At the DFT (LDA) level, the (110) face of NiAg2Al3 (P4/mmm) (film 8.4 angstroms in thickness) shows an electronic DOS in a window of about ±0.2 eV centered on the Fermi energy of 0.371 states/eV per atom.
At the DFT-PBE level, the (010) face of FeB-type YNi (Pnma) (film 8.1 angstroms in thickness) shows an electronic DOS in a window of about ±0.2 eV centered on the Fermi energy of 0.752 states/eV per atom.
According to DFT-PBE, the (11-20) face of VBC (P-6m2) (film 4.1 angstroms in thickness) (remark: doubtful) has an electronic DOS in a window of about ±0.2 eV centered on the Fermi energy of 0.329 states/eV per atom.
According to vdW-DF-cx, a freestanding sheet of NbSSe (R3m) (1L) has an electronic DOS in a window of about ±0.2 eV centered on the Fermi energy of 0.911 states/eV per atom.
According to DFT-PBEsol, the (11-20) face of MnCo (P-6m2) (film 7.3 angstroms in thickness) (remark: doubtful) has an electronic DOS in a window of about ±0.2 eV centered on the Fermi energy of 2.026 states/eV per atom.
According to DFT-PBEsol, the (100) face of MgAlB4 (Immm) (film 6.1 angstroms in thickness) has an electronic DOS in a window of about ±0.2 eV centered on the Fermi energy of 0.292 states/eV per atom.
According to DFT-PBEsol, a slab model of the (11-20) surface of molybdenum phosphide (≈10 Å thick, P → Sb substitution at the outermost P sites) has an electronic DOS in a window of about ±0.2 eV centered on the Fermi energy of 0.776 states/eV per atom.
According to DFT-PBE, the (10-10) surface of NiAs-type BiNi (P63/mmc) (14.2 Å film) has an electronic DOS in a window of about ±0.2 eV centered on the Fermi energy of 0.706 states/eV per atom.
According to DFT (LDA), the (001) face of cubic scandium nitride (film 8.9 angstroms in thickness) has an electronic DOS in a window of about ±0.2 eV centered on the Fermi energy of 0.017 states/eV per atom.
According to r2SCAN+D3(BJ), ZrTiSe4 (P2/m) has an electronic DOS in a window of about ±0.2 eV centered on the Fermi energy of 0.129 states/eV per atom.
At the DFT (r2SCAN) level, the (0001) face of CrSi2-type tantalum digermanide (film 11.2 angstroms in thickness) (remark: doubtful: the cell's symmetry or starting geometry may have kept it from a lower structure) shows an electronic DOS in a window of about ±0.2 eV centered on the Fermi energy of 0.646 states/eV per atom.
At the DFT (r2SCAN) level, the (11-20) face of Ca2P (R-3m) (film 18.7 angstroms in thickness) shows an electronic DOS in a window of about ±0.2 eV centered on the Fermi energy of 0.455 states/eV per atom.